DFT results

| compound | symmetry | system | functional | remark | result |
|---|---|---|---|---|---|
| AcBiThO6 (actinium bismuth thorium oxide) | Imm2 | (103) facet | DFT-r2SCAN | perhaps lowered by a distortion | surface energy per unit area 0.8 J/m^2 |
| MnRhSi | P-62m | - | DFT-r2SCAN | - | average volume per atom 14 Å3/atom |
| intermetallic ScTi2Mn | Pmmn | - | DFT-r2SCAN | - | density 4.38 g/cm³; formation energy with respect to competing phases 21 meV/atom; E_coh 4.20 eV per atom; DOS at the Fermi level 0.44 per eV per atom |
| CKN | R3m | - | DFT-r2SCAN | - | net magnetization 0.0 μ_B/atom |
| intermetallic Ni5Pd3 | P4/mmm | - | DFT-r2SCAN | - | average volume per atom 12 Å3/atom |
| BrFe9H4O15 | P1 | - | r²SCAN+U+rVV10 | - | modulus of rigidity 24 GPa; Young's modulus 63 GPa |
| MgNi3P2 (magnesium nickel phosphide) | Amm2 | - | DFT-r2SCAN | - | incompressibility 146 GPa |
| STe2 | P2_1 | - | r²SCAN+rVV10 | - | average volume per atom 32 Å3/atom |
| Ca10Ti3O16 (calcium titanium oxide) | R-3m | no spin | DFT-r2SCAN | - | density 3.35 g/cm³; E_coh 6.08 eV per atom |
| intermetallic Mn3FeAl11 | P1 | - | DFT-r2SCAN | - | modulus of rigidity 88 GPa; Young's modulus 207 GPa |
| Sr3BiO5 (strontium bismuth oxide) | C2/c | - | DFT-r2SCAN | - | net magnetization 0.0 μ_B/atom |
| SrZrO3 (strontium zirconium oxide) | P6_3/mmc | - | DD-r²SCANH with spin-orbit coupling | - | computed band gap Eg 4.1 eV |